First-principles data

B4NPAs2 [Pm, No. 6] / MACE-MPA-0 (machine-learned potential) (remark: doubtful: the cell is unstable against strain in DFT) / shear modulus (Hill average) 86.21 GPa / Young's modulus (Hill average) 221.5 GPa / Poisson's ratio (Hill average) 0.284 / Vickers hardness (empirical estimate) 13.02 GPa / longitudinal speed of sound in a polycrystal 8.176 km/s / transverse speed of sound in a polycrystal 4.488 km/s
Mg2SiGeO6 [C2/m, No. 12] / r²SCAN (remark: without LO-TO splitting) / highest zone-center phonon 792 cm⁻¹
LiAgPb2I6 [R3], at 4 GPa / r²SCAN / lattice constant a 7.557 Å / lattice constant c 20.21 Å / density 6.434 g/cm³ / mean distance to the nearest neighbour 2.920 Å / shortest distance from I to its first shell of neighbours 2.836 Å / longest distance from I to its first shell of neighbours 3.187 Å
Y2IrPdC [P4/mmm, No. 123] / LDA / volume 18.0 Å³ per atom